compound  space group  case  theory  remark  result
reaction W(CH₃)₆* → W(CH₃)₅* + CH₃* on Si-terminated tetragonal WSi₂(112) precovered with 4.8 I per nm²  -  1.24 nm² surface supercell  RPBE//rev-vdW-DF2  the barrier may be too high, as the path starts above the reactants' lowest state; the surface itself rearranges; the layer rearranges into a higher form than its reference, and a lower one may exist; the path may rise further; only an estimate, as no saddle converged  transition-state energy referenced to the vapor-phase reactant 2.20 eV
a shorted capacitor of polar (Pca21) Hf0.5Zr0.5O2 (001) between W(110) electrodes  -  8 cation planes thick, ordered alloy, bcc W strained to fit the film, abrupt single-domain model, polarization counted from cubic fluorite, with Ti in place of the metal of the electrode's first plane at its top interface, at the bottom electrode  PBEsol with a finer k-mesh on r²SCAN+rVV10 geometries  the same calculation in r2SCAN+rVV10 missed its lab check; a band edge is near the Fermi level in r2SCAN+rVV10, so carriers may spill into the film; electrons in the film probably pin an interface's barrier; includes any change in the interface's bonding  n-type Schottky barrier for P away from the electrode relative to P toward it -0.61 eV
sinoite (Si₂N₂O)  -  Ca in an interstitial position, most stable configuration on the diffusion path  hybrid DFT (HSE06)  not checked against measurements  lowest eigenvalue of the elastic dipole tensor in charge state +2, with the Fermi level at the VBM (positive for lattice expansion) -3.2 eV; elastic dipole P_mid (intermediate eigenvalue, positive for outward expansion of the crystal), charge +2, EF = VBM -1.7 eV; maximum eigenvalue of the elastic dipole tensor Pij for q = +2 and EF = E_VBM (positive = expansive) 4.9 eV
a-InGaZnO₄ surface at a coverage of 6.9 OH/nm²  -  band of the bend of OH bonded to Ga and In (the higher in wavenumber of 2 such; one mode per cell) at the reacting site before the step O-H* + HfCl4 → O-HfCl3* + HCl, 1.2 nm² supercell  r²SCAN+rVV10  such values missed their lab check in r2SCAN+rVV10; one small patch, and a learned potential made the glass  ω_harm 1052 cm^-1; harmonic wavenumber after deuteration (H → D) 778 cm^-1
cubic SrTiO₃ (Pm-3m) with Hf at 12.5% of the Ti positions and a dopant density of 2.1 × 10²¹ /cm³  -  neutral dopants in a periodic supercell, undoped r2SCAN lattice parameters, without SOC  LAK on r²SCAN geometries  not checked against measurements; forms that distort the whole host were lower  energy shift on doping of the lowest component of the split conduction band minimum 0.054 eV; unfolded spectral weight of the lowest component of the split conduction band minimum 71 %; shift with doping of the next-to-lowest level of the split conduction band minimum (CBM) 0.458 eV; spectral weight of the second-lowest level formed by splitting of the conduction band edge Ec 25 %
near-interfacial O_i defect in a heterostructure of a-Al₂O₃ on bixbyite In₂O₃(001)  -  2.7 Å into the amorphous Al2O3 from interface 2, bonded to 1 Al + 1 In + 1 O at charge +2, bonded to 3 Al at charge -2  hybrid DFT (HSE06)  one site in one model; a metastable level; its depth differs with its charge; this method missed its lab check  +1/0 transition level above the VBM of bixbyite In₂O₃ 1.00 eV; transition level below conduction band of bixbyite In2O3 (+1/0) 1.60 eV; (+1/0) charge transition level above the a-Al₂O₃ VBM 0.65 eV; CTL (+1/0) depth below the a-Al₂O₃ CBM 4.79 eV
amorphous In-Ga-O with In:Ga = 1:1  -  O atom (bonded to 2 In and 1 Ga; 3.49 Å from the defect) at an O vacancy holding two H (charge +2; as one H on metal and a hydroxyl; the missing O was bonded to 3 Ga; nearest metals Ga at 1.9 Å, Ga at 2.0 Å, Ga at 2.4 Å, In at 3.3 Å and Ga at 3.3 Å)  LAK on r²SCAN geometries  such values missed their lab check; a learned potential made the glass  C_Q (e²qQ/h) of ¹⁷O 4.43 MHz
amorphous In-Zn-O with In:Zn = 5:1  -  O atom (neighbours In at 2.07 Å (which has 6 O), In at 2.07 Å (5 O), In at 2.11 Å (6 O)), undefected host, quenched structure no. 1, broadening width 1 eV, energies corrected to reproduce the experimental peak in ZnO  LAK with a full core hole on r²SCAN geometries  not checked against measurements; a learned potential made the glass  O K-edge absorption cross section at the 1st of 3 peaks 1.11 Mb; O K-edge XANES peak height (absolute cross section, 2nd of 3 peaks) 0.63 Mb; O K-edge XANES peak cross-section (peak 3 of 3) 0.49 Mb
molecular O₂ at an interstitial site in a-Ga-Zn-O (Ga:Zn atomic ratio 2:1)  -  averaged over void-adjacent sites  DD-PBE0  a learned potential made the glass; not checked against measurements, and a related check on crystals missed  (0/2-) transition level below the conduction band 1.48 eV; (0/-) acceptor level below the conduction band 1.55 eV; (-/2-) double acceptor level below the conduction band 1.41 eV
cubic Y₂O₃  Ia3̄, no. 206  defect pair of a Hf atom occupying an Y lattice site and a vacancy on the O sublattice, charge 0, spin 1/2, on the Y site with 6 O at a mean 2.28 Å, about C1 symmetry, nucleus: Y with 5 O at 2.27 to 2.34 Å, 3.92 Å from the atom with the most spin  PBEsol on HSE06 geometries  -  spin density integrated over the atom's Voronoi cell 0.205 electrons
Ni₂Si  Pnma, no. 62  Ca atom occupying a Ni lattice site, lowest-energy inequivalent site, rich limits bounded by the elemental phases or spontaneous vacancy formation, competing compounds not considered  PBEsol on r²SCAN geometries  not checked against measurements  Ca impurity formation energy in the Ni-rich limit, referenced to bulk Ca 2.75 eV; Ca impurity formation energy in the Si-rich limit, referenced to bulk Ca 1.82 eV
a free-standing (001) film of 6 cation layers cut from polar orthorhombic (Pca21) ZrO2  -  polar axis c, 1×2 cell, with 2 × (OH⁻ added on the positive face and H⁺ added on the negative face), doped with 1 La for Zr and 1 F for O per 53 Å² cell, dopants in the middle layers  one-shot HSE06 on r²SCAN+rVV10 orbitals and geometries  not checked against measurements; includes a rearrangement of a face  La doping energy relative to hexagonal La₂O₃ and HF as reactants and monoclinic ZrO₂ and H₂O as products -0.937 eV per La
Zn impurity at the Ru(0001)/Ti(0001) CSL interface  -  area per solute 1.01 nm², surface cell ratio 16:13, relative rotation 13.9°, residual Ti strain 2.2% / 2.2%  DFT (r2SCAN)  this method missed its lab check; an idealized interface, with no sites tried inside the Ti; the conductor would break within itself first  change in Griffith work of interfacial separation per solute atom (Rice-Wang, negative if embrittling), solute on the ruthenium fracture surface -0.72 eV; segregation-induced change in ideal work of fracture per unit area, solute ending up on the Ru fracture surface -0.11 J/m2
monoclinic ZrO₂  -  C in an interstitial position, total magnetic moment 0 μB for q = +2 and 1 μB for q = +1  hybrid DFT (HSE06)  one charge is never the lowest (negative U); the host also self-traps holes; such energies were too low in their lab check  vertical emission energy for radiative capture of a hole by the defect in charge state +1 2.08 eV; E_opt (vertical), hole photoionization to the valence band from charge +2 4.95 eV
low-cristobalite SiO₂(101) (single-silanol coverage: 4.9 nm⁻²)  -  band of the antisymmetric Si-O stretch of O bonded to two Si (one mode per cell) at the reacting site before the step O-SiMe3* + BCl3 → O-BCl2* + SiMe3Cl (earlier: SiMe3(NMe2) binds at O-H and loses NMe2 as HNMe2), 1.6 nm² supercell  DFT (PBEsol)  -  average length of the stretching bonds 1.637 Å
Zn diffusion along the coincidence-site-lattice interface between Cu(111) and Al-terminated α-Al₂O₃(0001)  -  surface cell ratio 13:4, misorientation 13.9°, ε1 = -4.2% and ε2 = -4.2% in Al₂O₃  RPBE  the same calculation in r2SCAN missed its lab check; an idealized interface; metastable, as the host can rebuild around the defect; the cell's two interfaces act on each other across the thin layer  excess energy of the Zn_Cu–V_Cu defect complex over the most favorable Zn state there 0.00 eV; ΔE_int for Zn (interstitial or interstitialcy, relative to the most stable Zn state there) 0.67 eV
AbA CaC AbA BcB CaC AbA-stacked 6-layer WS₂  -  stacking order: bottom → top, anions: uppercase  rev-vdW-DF2 with spin-orbit coupling  not checked against measurements  VBM weight on layer 6 from the bottom 16 %; E_CBM at wave vector 0.53 × ΓK w.r.t. the vacuum above the top surface -4.586 eV; share of the CBM partial charge density in layer 1 from the bottom 14 %; share of the CBM partial charge density in layer 2 from the bottom 44 %; share of the CBM partial charge density in layer 3 from the bottom 28 %; share of the CBM partial charge density in layer 4 from the bottom 10 %
4H-SiC  -  defect pair of antisite Si on the C sublattice and H in an interstitial position, quasi-cubic (k) C site, total magnetic moment 1 μB for q = 0 and 0 μB for q = -1, metastable configuration for q = 0  DD-r²SCAN  one charge is never the lowest (negative U); such values missed their lab check  Franck–Condon relaxation energy in charge state 0 after a vertical transition from charge state -1 0.32 eV; Huang-Rhys parameter for charge state 0, from the relaxed geometry of charge state -1 4.9; effective phonon energy at charge 0, 0/-1 configuration coordinate 55 meV; Franck–Condon relaxation energy in charge state -1 after a vertical transition from charge state 0 0.36 eV; Huang-Rhys parameter for charge state -1, from the relaxed geometry of charge state 0 5.2; effective phonon energy at charge -1, 0/-1 configuration coordinate 60 meV
amorphous Ga-Zn-O with Ga:Zn = 1:5  -  O atom (of a hydroxyl; neighbours Zn at 1.98 Å (which has 4 O), Zn at 1.98 Å (4 O), Zn at 2.15 Å (5 O); H at 0.972 Å; 0.97 Å from the defect) at interstitial H (charge -1; as a hydroxyl; nearest metals Zn at 2.4 Å, Zn at 2.5 Å, Zn at 2.5 Å, Zn at 2.8 Å and Zn at 3.1 Å)  LAK ΔSCF on r²SCAN geometries  a learned potential made the glass; it may ionize in a larger cell; metals trap two of the electrons, and in HSE06 such forms are almost never as stable as charge +1; without the cell's charged background, about 0.2 eV higher per unit of positive charge  O 1s XPS binding energy shift vs. the mean over O atoms in the defect-free film 1.22 eV
pristine Pt(111) slab  -  band of the Ru-O stretch of O bonded to Ru (one mode per cell) at the reacting site after the step RuO4 → RuO3* + O*, 1.1 nm² supercell  rev-vdW-DF2  such values missed their lab check in r2SCAN+rVV10; the product may have lower forms  ω_harm 928 cm^-1
diamond cubic Si  -  interstitial Si, overall spin moment 1 μB when the defect charge is +1, 0 μB when it is 0, metastable arrangement when it is 0  hybrid DFT (HSE06)  one charge is never the lowest (negative U); one vibration describes it poorly; such values missed their lab check  Huang-Rhys parameter for charge state +1, from the relaxed geometry of charge state 0 23; effective phonon energy at charge +1, +1/0 configuration coordinate 19 meV; Huang-Rhys parameter for charge state 0, from the relaxed geometry of charge state +1 17; effective phonon energy at charge 0, +1/0 configuration coordinate 12 meV; PL FWHM (0 K, electron capture, initial charge +1) 0.10 eV; full width at half maximum of the emission band at 0 K for hole capture at charge 0 0.19 eV
reaction AlF* + H* → Al* + HF* on Al-terminated D023-ZrAl3(110)  -  -  RPBE//rev-vdW-DF2  this method puts whole depositions too far uphill  energy change of the surface reaction, each species adsorbed on its own 1.55 eV
β-Si₃N₄(101̄0) surface with 4.5 NH₂ and 4.5 NH groups per nm²  -  O atom (in CHO2; bonded to C; accepting an H bond from N) of the adsorbed product of the step NH2* + HCOOH → O2CH* + NH3, coverage = 0.76/nm2  r²SCAN+rVV10  the product may have lower forms  O–C bond length 1.21 Å; hydrogen-bond distance to the H of the donor N–H group 2.24 Å; vertical position with respect to the top non-H surface atom prior to adsorption 0.5 Å
wet-etch step in which HF in water breaks the Si–Si bond of the SiH₃-SiH₃ model of silicon  -  associative attack at 1 molar etchant, with 6 more water molecules included explicitly  PBE0-D3(BJ)/SMD//B3LYP-D4  this method missed its lab check; the change with temperature is unreliable  log₁₀(k_TST/s⁻¹) per bond (80 °C, [etchant] = 1 M) -3.5